Calculated properties

When interstitial O in amorphous InGaZnO4 of low density (5.24 g/cm³) (at a site where it rests at charge 0 as a peroxide ion, with O bonded to Ga at 1.87 Å, Zn at 2.11 Å, and O bonded to Ga at 1.91 Å, In at 2.54 Å) is calculated with r2SCAN meta-GGA (remark: a learned potential made the glass; not checked against measurements, and a related check on crystals missed; the RPA puts such levels lower in energy; one site in one model), the trap depth Ec − Et (2-/0) is 0.85 eV.
When the gas-phase abstraction CuI + CH3 → Cu + CH3I is calculated with transition-state theory with Eckart tunneling on CCSD(T)//ωB97X-D3(BJ) (remark: not checked against measurements; its basis overbinds saddles with such heavy atoms, so the barrier is probably too low), the log10 of the bimolecular rate constant in cm³/(molecule·s) at 100 °C (high-pressure limit) is -17.2, the log10 of the bimolecular rate constant in cm³/(molecule·s) at 200 °C (high-pressure limit) is -16.2, the log10 of the bimolecular rate constant in cm³/(molecule·s) at 300 °C (high-pressure limit) is -15.6 and the log10 of the bimolecular rate constant in cm³/(molecule·s) at 400 °C (high-pressure limit) is -15.1.
When an O atom (bonded to 1 In and 3 Zn; 2.58 Å from the defect) at interstitial H (charge -1; as H on metal; nearest metals Zn at 1.6 Å, Zn at 1.7 Å, Zn at 2.4 Å, Zn at 2.6 Å and Zn at 3.1 Å) in amorphous indium-zinc oxide (1:5 In:Zn) is calculated with r2SCAN meta-GGA (remark: not checked against measurements; a learned potential made the glass; usually not the lowest form at this charge; without the cell's charged background, about 0.2 eV higher per unit of positive charge; with the core hole its sign may differ), the initial-state oxygen 1s core-electron binding energy minus its mean value in the film without defects is -0.65 eV and the initial-state contribution to the O 1s binding energy shift, referenced to the same atom with no defect present is -0.12 eV.
When an I atom (bonded to 5 F) of gaseous iodine pentafluoride (IF5) (free gas-phase molecule) is calculated with r²SCAN ΔSCF on r²SCAN+rVV10 geometries, the I 3d5/2 binding energy (referenced to the vacuum level, calibrated to one measured line) is 633.51 eV, the I 3d5/2 XPS chemical shift referenced to the I atom bonded to H in the free HI molecule is 5.95 eV, the initial-state component of the I 3d5/2 binding energy shift with respect to I bound to H in gaseous HI is 6.51 eV and the final-state term of ΔBE(I 3d5/2) vs. gas-phase HI (reference I bonded to H) is -0.56 eV.
We ran RPBE//rev-vdW-DF2 on CH2CHCHCH2-covered Ir(111) (A = 1.03 nm²) and found that its average adsorption energy per adsorbate at a coverage of 1.0 nm⁻² (negative if bound) is -1.03 eV, its average adsorption energy per adsorbate at a coverage of 1.9 nm⁻² (negative if bound) is -0.88 eV, its average adsorption energy per adsorbate at a coverage of 2.9 nm⁻² (negative if bound) is -0.69 eV and its average adsorption energy per adsorbate at a coverage of 3.9 nm⁻² (negative if bound) is -0.21 eV.
We ran DD-PBE0 on HSE06 geometries on Pt on Si's site next to interstitial H in diamond cubic Si in Fd-3m (charge 0, spin 1/2, about Cs symmetry, nucleus: Si with 4 Si at 2.36 to 2.38 Å, 3.89 Å from the atom with the most spin, mean of 2 alike) (remark: the isotropic part lacks core polarization) and found that its isotropic part of the ²⁹Si hyperfine tensor is -14.1 MHz and its anisotropic ²⁹Si hyperfine constant b (A∥ = a + 2b) is -2.80 MHz.
We ran B2GP-PLYP-D3(BJ)//ωB97X-D3(BJ) on the TiHCl⁻ + Cl dissociation channel of electron attachment to an isolated TiHCl2 molecule (remark: not checked against measurements; a ground state's spin is unsure) and found that its Eth (thermochemical, 0 K) is 3.82 eV.
When one Mg atom on free-standing monolayer h-BN with a six-atom hole (one ring) whose 6 rim atoms each carry one H (at the transition state for passing through) is calculated with r²SCAN+rVV10, the atom-to-midplane distance of the sheet is 0.04 angstrom, the Bader charge of Mg is 0.88 e, the site-projected moment of Mg (Hirshfeld scheme) is 0.13 Bohr magnetons, the N↑ − N↓ is 0 Bohr magnetons, the shortest Mg-N distance is 2.22 angstrom and the shortest Mg-B distance is 2.44 angstrom.
We ran RPBE + defect scattering theory on substitutional Sc in rhodium metal (Rh) in Fm-3m and found that its dilute-limit defect resistivity per at.% is 2.85 μΩ cm per at.%.
We ran RPBE on r²SCAN geometries on an Ag atom dissolved interstitially in amorphous WSi2 (geometry-optimized from the largest cavities, site average) (remark: not checked against measurements; a learned potential made the glass) and found that its solution energy referenced to bulk Ag is 0.74 eV.
We ran LDA on r²SCAN+rVV10 geometries on H in place of N at the 180° domain wall on (10-10) in wurtzite AlN (the zigzag inversion boundary IDB*, charge +2, one defect per 93 Å² of wall, wall moving held flat) (remark: not checked against measurements; uncorrected for its images' field, which can attract the wall) and found that its domain-wall step barrier through the defect, easier direction is 2.361 eV, its Ea for the wall step through the defect, harder direction is 3.110 eV, its maximum cumulative energy rise as the domain wall passes the defect, easier direction is 3.539 eV and its largest overall uphill energy for the domain wall to get past the defect, harder of the two directions is 3.607 eV.
When tBuCOOH adsorbed on amorphous SiO2 with 4.1 OH per nm² (molecularly adsorbed at 0.69 per nm²) is calculated with r²SCAN+rVV10 (remark: this method missed its lab check; one small patch, and a learned potential made the glass; the surface is metastable, as it has a lower form), the adsorption energy, defined as E(adsorbate/surface) − E(surface) − E(free adsorbate) is -1.32 eV.
We ran B2GP-PLYP-D3(BJ)//ωB97X-D3(BJ) on fragmentation of a free MgS molecule into atomic magnesium and the S⁻ anion upon electron capture (remark: not checked against measurements) and found that its Eth (thermochemical, 0 K) is 0.08 eV.
When o-Hf0.5Zr0.5O2 (Pca2₁, polar) (biaxially strained (-3%) (011) film, one Hf16Zr16O64 special quasi-random supercell, monodomain state, direction 1 the long axis and direction 3 the polar axis, with P measured from fluorite) is calculated with GGA-PBEsol (remark: not checked against measurements), the C11 is 451 GPa, the C22 is 434 GPa, the C33 is 397 GPa, the C23 is 150 GPa, the C13 is 152 GPa and the C12 is 193 GPa.
When Al(CH3)3F* + MoF4* → Al(CH3)2F* + Mo(CH3)F4* on Mo(110) is calculated with harmonic transition-state theory on r²SCAN+rVV10//rev-vdW-DF2 (remark: the same calculation in rev-vdW-DF2 missed its lab check on barriers), the log10 of the site-normalized forward rate constant in s⁻¹ at unit coverages, 200 °C is 1.9, the log10 of the site-normalized forward rate constant in s⁻¹ at unit coverages, 300 °C is 3.7 and the log10 of the site-normalized forward rate constant in s⁻¹ at unit coverages, 400 °C is 5.0.
We ran rev-vdW-DF2 on Os3(CO)12(cr) (molecular crystal in the P21/c structure, primitive cell of 4 formula units) (remark: this method missed its lab check on differences between like compounds; melting and decomposition are ignored; this method overstates metal-organics' vapor pressures, on average over tenfold; this functional's sublimation energies depend on the pseudopotentials) and found that its decimal logarithm of the saturated vapour pressure in Pa at 25 °C is -1.0, its decimal logarithm of the saturated vapour pressure in Pa at 75 °C is 1.9, its decimal logarithm of the saturated vapour pressure in Pa at 125 °C is 4.0 and its sublimation temperature T_sub at a vapour pressure of 1 mmHg is 354 K.
When a Cr dopant on an Al site in normal spinel magnesium aluminum oxide (chemical potentials referenced to the elemental phases) is calculated with HSE06 hybrid DFT (remark: a hybrid suits this metal reservoir poorly; not checked against measurements), the formation energy (EF = Eg/2) is 1.90 eV, the ground-state defect charge for EF − EV = Eg/2 is 0.00 e, the ΔEf(q = +1) with the Fermi energy at the VBM is 0.41 eV, the ΔEf(q = 0) with the Fermi energy at the VBM is 1.90 eV and the ΔEf(q = -1) with the Fermi energy at the VBM is 7.93 eV.
We ran TASK on an O vacancy with 2 neighboring O replaced by 2 N, near the a-Al2O3/a-InGaZnO4 interface (d_int = 0.7 Å (in a-InGaZnO4, from interface #2)) (remark: one site in one model; the glass itself may hold the carrier; the defect moves or rebonds away from this site; includes a wider rearrangement of the stack; the same calculation in HSE06 missed its lab check) and found that its 0/-2 trap level above the valence band edge of amorphous InGaZnO4 is 2.38 eV.
We ran scalar-relativistic CCSD(T) on an isolated pair of neutral C and W atoms (lowest electronic state found, classical scattering by the repulsive part of the potential, by centre-of-mass energy) (remark: not checked against measurements) and found that its MTCS at 100 eV is 2.58 Å², its MTCS at 300 eV is 1.58 Å², its MTCS at 1000 eV is 0.787 Å² and its MTCS at 3000 eV is 0.369 Å².
When the reaction Si-N + H2O → Si-OH + H-N of one molecule with one Si-N bond in amorphous silicon nitride with 20 at.% incorporated H (SiN:H, simulated as Si44N62H26) (for one representative 1.8 Å Si–N bond, attacked Si coordinated by 4 N, leaving N by 3 Si, at 113° and 140° to the breaking bond) is calculated with r²SCAN on r²SCAN+rVV10 geometries (remark: barely checked against measurements; the glass is a bond-switching model; probably about 0.2 eV too low, to judge by coupled cluster on molecules; the attacked bond doesn't fully break), the ΔE‡ relative to the molecule's lowest minimum beside the bond is 2.21 eV.
When the bimolecular gas-phase exchange WOCl4 + SiH2Cl2 → WH(O)Cl3 + SiHCl3 is calculated with ωB97M-V//ωB97X-D3(BJ), the Eckart-barrier tunneling enhancement factor at the highest saddle point at 100 °C is 1, the Eckart-barrier tunneling enhancement factor at the highest saddle point at 200 °C is 1, the Eckart-barrier tunneling enhancement factor at the highest saddle point at 300 °C is 1 and the Eckart-barrier tunneling enhancement factor at the highest saddle point at 400 °C is 1.
We ran r2SCAN meta-GGA on an As dopant on an O site in m-hafnia (O sublattice position coordinated by 3 Hf atoms, mean separation 2.08 Å, total spin magnetization 1 μB (charge state +2), 0 μB (charge state +1), metastable state of the +1 defect) (remark: it has rearranged away from the named sites; one charge is never the lowest (negative U); such values missed their lab check) and found that its relaxation energy in charge state +2, from the equilibrium geometry of charge state +1 is 0.86 eV, its Huang–Rhys factor in charge state +2, starting from the geometry of charge state +1 is 22, its effective phonon energy ħΩ in charge state +2, along the +2/+1 configuration coordinate is 32 meV, its relaxation energy in charge state +1, from the equilibrium geometry of charge state +2 is 0.89 eV, its Huang–Rhys factor in charge state +1, starting from the geometry of charge state +2 is 22 and its effective phonon energy ħΩ in charge state +1, along the +2/+1 configuration coordinate is 32 meV.
We ran rev-vdW-DF2 on one Bi atom on a free-standing 1H-TaS2 sheet with an isolated Ta vacancy (in its adsorbed configuration) and found that its Bader charge of Bi is 1.07 e, its site-projected moment of Bi (Hirshfeld scheme) is 0.00 Bohr magnetons, its N↑ − N↓ is 0 Bohr magnetons and its shortest Bi-S distance is 2.56 angstrom.
We ran r²SCAN + a Boltzmann size-effect model on 6R-calcium disilicide in R-3m (J ⟂ [11-20] within the (0001) surface plane, single crystal, Fuchs-Sondheimer-type diffuse surfaces with p = 0) (remark: not checked against measurements; its bulk resistivity comes from a calculation that missed its lab check) and found that its 295 K resistivity of a square nanowire, 5 nm × 5 nm cross-section is 84.9 micro-ohm cm, its 295 K resistivity of a square nanowire, 10 nm × 10 nm cross-section is 56.4 micro-ohm cm and its 295 K resistivity of a square nanowire, 20 nm × 20 nm cross-section is 41.6 micro-ohm cm.